Q: What does r2SCAN give for SbTiO3 in R3m?
A: The D_calc is 5.279 g/cm3, the mean NN distance is 1.978 Å, the cell length a is 5.778 Å, the c is 7.103 Å and the avg. NN distance at the Sb site (3 neighbors) is 2.028 Å.